Simulation summary

RPBE gives a (0001) slab of BiRu4Zr3 (space group R-3m, no. 166) (remark: on the Ru side of (0001), nearest to Ru) a dissociative adsorption barrier of gas-phase N2 (RPBE) of 0.01 eV. RPBE gives a (010) slab of In3Y7O2 (space group Cmmm, no. 65) (remark: on (010), next to Y) a dissociative adsorption barrier of gas-phase N2 (RPBE) of 0.79 eV. RPBE predicts that a (101) slab of CoScSi (space group Pnma, no. 62) (remark: on (101), next to Co, Sc and Si) has a dissociative adsorption barrier of gas-phase N2 (RPBE) of 0.07 eV, a RPBE energy barrier for N2 dissociation from the molecularly adsorbed state of 1.03 eV, an E_TS for N2 dissociation in RPBE of 0.07 eV and a DFT-RPBE energy of side-by-side N2 dissociation products of -0.55 eV. RPBE predicts that a (100) slab of SnNi4Sc (space group F-43m, no. 216) (remark: on (100), nearest to Ni) has a dissociative adsorption barrier of gas-phase N2 (RPBE) of 2.30 eV, a RPBE energy barrier for N2 dissociation from the molecularly adsorbed state of 2.56 eV and an E_TS for N2 dissociation in RPBE of 2.3 eV. RPBE gives a (131) slab of Y3SiTe2 (space group C2/m, no. 12) (remark: on (131), next to Si and Y) a dissociative adsorption barrier of gas-phase N2 (RPBE) of 1.05 eV and a DFT-RPBE energy of side-by-side N2 dissociation products of -1.90 eV. RPBE predicts that the (101) surface of TiCoSi (space group Pnma) (remark: on (101), next to Co, Si and Ti) has a dissociative adsorption barrier of gas-phase N2 (RPBE) of 0.51 eV and a DFT-RPBE energy of side-by-side N2 dissociation products of -0.28 eV. RPBE predicts that a (10-12) slab of GaCo3Zr2 (space group P6_3/mmc, no. 194) (remark: on (10−12), with the saddle 0.20 eV below the gas) has a dissociative adsorption barrier of gas-phase N2 (RPBE) of 0.00 eV. RPBE predicts that a (101) slab of CuNiLa (space group Pnma, no. 62) (remark: on (101), next to Cu, La and Ni) has a dissociative adsorption barrier of gas-phase N2 (RPBE) of 0.32 eV, a RPBE energy barrier for N2 dissociation from the molecularly adsorbed state of 0.77 eV, an E_TS for N2 dissociation in RPBE of 0.32 eV and a DFT-RPBE energy of side-by-side N2 dissociation products of -1.32 eV. RPBE predicts that a (112) slab of NiCo2Sc2Si (space group Cmcm, no. 63) (remark: on (112), with the saddle 0.03 eV below the gas) has a dissociative adsorption barrier of gas-phase N2 (RPBE) of 0.00 eV.